MgO (magnesium monoxide), Sc dopant on a Mg site, defect charge of +1 | r2SCAN (remark: such values missed their lab check, which had only other elements; the frozen core may make Mg's shifts 10 to 20% too large) | Mg 2p core-electron binding energy shift ΔCEBE referenced to defect-free bulk (initial-state model, mean of 10 atoms at a distance of 3.0 Å from the defect centre) 0.47 eV